DFT results

Q: What does r2SCAN give for Bi-doped β-Ga2O3 (C2/m, 1.67% of Ga sites substituted, 6.3×10²⁰ cm⁻³) (ordered neutral dopant array, site with 6 oxygen neighbours, undoped r2SCAN cell, site symmetry m) (remark: not checked against measurements)?
A: The mean nearest-neighbor distance of Bi is 2.292 Å, the shortest nearest-neighbor distance of Bi is 2.220 Å, the longest nearest-neighbor distance of Bi is 2.364 Å, the displacement of Bi from the lattice site is 0.19 Å and the mean nearest-neighbor distance of the replaced atom in the undoped host is 1.998 Å.